Calculated properties

At the rev-vdW-DF2 level, the band of the skeletal bend at CH bonded to two C and Hf (mixed with the bend of CH bonded to two C and Hf; 2 modes per cell) at the reacting site after the step N-H* + Hf(MeCp)2Me(OMe) → N-Hf(MeCp)2(OMe)* + CH4 on β-Si$_3$N$_4$(0001) surface terminated with 6.0 NH$_2$ and 6.0 NH per nm² (simulation cell of 1.5 nm²) (remark: not checked against measurements; the product may have lower forms) shows an infrared intensity (per cell, field normal to the surface) of 13 km/mol.

According to rev-vdW-DF2, the band of the Si-O stretch of OH bonded to Si (mixed with the bend of OH bonded to Si; the lower in wavenumber of 2 such; one mode per cell) at the reacting site after the step O-HfCl3* + H2O → O-HfCl2(OH)* + HCl (earlier: HfCl4 binds at O-H and loses Cl as HCl) on α-cristobalite SiO$_2$(101) surface with 4.9 single silanol groups per nm² (simulation cell of 1.6 nm²) (remark: not checked against measurements; the product may have lower forms) has an infrared intensity (per cell, field normal to the surface) of 65 km/mol.